Q: What does PBEsol give for Ti2W2IrCu3 (I4mm, #107) (remark: doubtful: it includes the strain energy of another functional's geometry)?
A: The heat of formation is 0.0 eV atom⁻¹.

Q: What does PET-MAD-S 1.6 (machine-learned potential) give for ordered In0.5Ga1.5NSb (R3m, #160)?
A: The heat of formation is 0.1 eV atom⁻¹.